Computed values

tetragonal InGa4P3As2 (space group I-4m2, tetragonal) by r²SCAN → softest optical mode frequency at q = 0 (negative if unstable) 52.55 cm-1
SrNi2As2 (space group I4/mmm), -1.5% biaxial strain in the (100) plane by HSE → volume per atom 17.0 Å³ per atom
Na2Rh (space group Fm-3m), at 3 GPa by TASK (remark: doubtful: the run may have ended in a false, metastable or unconverged electronic or spin state) → net magnetic moment μ 0.00 μB/atom
rhombohedral Ir4P4Te3S (space group R3, rhombohedral), (0001) biaxial strain, ε = -3% by r²SCAN → volume per atom 17.2 Å³ per atom
cubic FrCdCl3 (space group Pm-3m, cubic), +1.5% shear deformation between [110] and [001] by r²SCAN → average nearest-neighbor distance ⟨dNN⟩ 2.857 Å, shortest Cd–neighbor distance in the first coordination shell 2.642 Å, longest Cd bond length in the first coordination shell 2.642 Å
orthorhombic CoIrGe2 (space group Pmn21, orthorhombic), under uniaxial strain of -2% in the [010] direction by PET-MAD-S 1.6 (machine-learned potential) → strain energy Es 4.454 meV/atom, uniaxial stress σ (positive in tension) -5.144 GPa
orthorhombic PtNiCu2Al4 (space group Pmmm, orthorhombic) by r²SCAN → theoretical band-gap energy 0.00 eV
Ca3SeC3 (space group P-6m2) by r²SCAN → formation energy from the elements -0.82 eV atom⁻¹
monoclinic BaAuAgSnGe (space group C2, monoclinic) by GGA-PBEsol → density of states within about 0.2 eV of the Fermi energy 0.356 states/eV per atom
trigonal WNbS3Te (space group P3m1, trigonal) by HSE06+D3(BJ) → density of states within about 0.2 eV of the Fermi energy 0.362 states/eV per atom, arithmetic mean of the Voigt and Reuss shear moduli 44.84 GPa, E_VRH 111.0 GPa, C11 221.7 GPa, C12 48.65 GPa, C13 12.31 GPa
orthorhombic VRh2Ir (space group Ama2, orthorhombic) by vdW-DF3-opt2 → formation energy from the elements -0.45 eV atom⁻¹
tetragonal BiSO (space group I4/mmm, tetragonal) by GGA-PBEsol → formation energy from the elements -0.86 eV atom⁻¹
tetragonal InGaAsP (space group P-4m2, tetragonal), under uniaxial strain of -1.5% in the [001] direction by GGA-PBEsol (remark: without LO-TO splitting) → highest Γ-point phonon frequency 339 cm-1
monoclinic Sb2SO6 (space group C2/c, monoclinic) by HSE → theoretical Eg^dir 4.538 eV
orthorhombic BaCaCuAg (space group Amm2, orthorhombic) by r²SCAN → volume per atom 29.9 Å³ per atom
monoclinic strontium molybdate (SrMoO4) (space group C2/c, monoclinic) by HSE → theoretical Eg^dir 4.284 eV